We ran DFT-LDA on Cd4HgZnS6 in Cm, monoclinic (at 1 GPa) and found that its electron effective mass is 0.08 electron masses.

When CaPbZr2O6 in I-42m, tetragonal (on the lattice of SrPbZr2O6) is calculated with r2SCAN meta-GGA, the electron effective mass is 0.49 electron masses.

When Cu2ScAlO4 in C2/m, monoclinic is calculated with PBE+U, the electron effective mass is 0.58 electron masses.

We ran PBE+D3(BJ) on AlGa3N4 in Pmm2, orthorhombic and found that its electron effective mass is 0.18 electron masses.

When SiGe2N4 in P21/m, monoclinic is calculated with DFT (PBE), the electron effective mass is 0.33 electron masses.

When VTaO4 in Cmc21, orthorhombic is calculated with PBE+U (remark: doubtful), the electron effective mass is 2.30 electron masses.

We ran PBE+D3(BJ) on In3AlPAs3 in R3m (+0.75% biaxial strain in the (0001) plane) and found that its electron effective mass is 0.03 electron masses.

We ran DFT (PBE) on Sn2ZrPbO6 in Fm-3m and found that its electron effective mass is 0.26 electron masses.

When rhombohedral BiFeO3 (+1.5% biaxial strain in the (0001) plane) is calculated with DFT (PBEsol) (remark: doubtful), the electron effective mass is 4.14 electron masses.

We ran SCAN on LaScSi2O7 in C2, monoclinic (+2.4% biaxial strain in the (010) plane) and found that its electron effective mass is 2.12 electron masses.

We ran DFT (PBEsol) on Pb2SbTaO6 in Pmm2, orthorhombic (at 1.5 GPa) and found that its electron effective mass is 0.48 electron masses.

We ran optB86b-vdW on Hf3ZrS6Se2 in Pm, monoclinic (+4.5% biaxial strain in the (001) plane, other dimensions held) and found that its electron effective mass is 0.64 electron masses.

We ran DFT (PBE) on Ba2SrTi3O9 in Cmmm, orthorhombic and found that its electron effective mass is 0.55 electron masses.

We ran DFT (PBEsol) on In3AlO6 in R3, rhombohedral (+1.5% uniaxial strain along [1-100]) and found that its electron effective mass is 0.20 electron masses.

We ran DFT (PBE) on Sc3Ga2Al3N8 in P3m1, trigonal and found that its electron effective mass is 0.30 electron masses.

When LaBi3O8 in Cm is calculated with TPSS, the electron effective mass is 1.99 electron masses.

We ran PW91 on fluorite CaF2 (+0.5% biaxial strain in the (001) plane) and found that its electron effective mass is 0.55 electron masses.

When h-BN in P63/mmc, hexagonal is calculated with non-SCC DFTB+LJ (tight binding), the electron effective mass is 0.56 electron masses.

When Hg11Ga4P4Cl16 in C2/m, monoclinic (+2% uniaxial strain along [001], other dimensions held) is calculated with DFT-LDA, the electron effective mass is 0.39 electron masses.

When Cd6ZnS7 in Cm (+1.12% shear strain between [100] and [010]) is calculated with DFT (PBEsol), the electron effective mass is 0.12 electron masses.

We ran GFN1-xTB (tight binding) on GeSi7C8 in R3m, rhombohedral and found that its electron effective mass is 0.58 electron masses.

We ran DFT (PBE) on SnSi2O6 in C222, orthorhombic (at 12 GPa) and found that its electron effective mass is 0.51 electron masses.

We ran DFT (PBEsol) on HfTi3O8 in Pmmm, orthorhombic (remark: doubtful) and found that its electron effective mass is 0.91 electron masses.

We ran DFT (PBEsol) on ScCdInO4 in R3m, rhombohedral and found that its electron effective mass is 0.24 electron masses.

We ran DFT (PBEsol) on hexagonal La2O3 in P-3m1 (+0.75% biaxial strain in the (10-10) plane) (remark: doubtful) and found that its electron effective mass is 1.30 electron masses.

We ran DFT (PBEsol) on ScInAlN3 in Imm2, orthorhombic and found that its electron effective mass is 0.52 electron masses.

When MoSeTe in Pm (+1.6% biaxial strain in the (001) plane) is calculated with vdW-DF-C09, the electron effective mass is 0.81 electron masses.

When SrCaGaNbO6 in I-4, tetragonal is calculated with DFT (PBEsol) (remark: doubtful), the electron effective mass is 1.85 electron masses.

When GaNbC2 in P63mc, hexagonal (+3% biaxial strain in the (11-20) plane) is calculated with LAK, the electron effective mass is 0.29 electron masses.

We ran DFT (PBEsol) on RbLiNb2O6 in R32, rhombohedral (on the lattice of KLiNb2O6) and found that its electron effective mass is 0.47 electron masses.

When Na2HgI4 in I-4, tetragonal (+2% biaxial strain in the (001) plane) is calculated with DFT (PBE), the electron effective mass is 0.61 electron masses.

We ran r2SCAN meta-GGA on Mg4ZnO5 in R-3m, rhombohedral (+3% biaxial strain in the (10-10) plane) and found that its electron effective mass is 0.38 electron masses.